Simulation summary

## Cs₂PbCeSe₄ (P2/m)
r2SCAN+rVV10 results
electron band mass: 21.00 mₑ

## Ba₂AgAl₂ (C2/c)
r2SCAN meta-GGA results
electronic DOS at the Fermi energy: 0.54 per eV per atom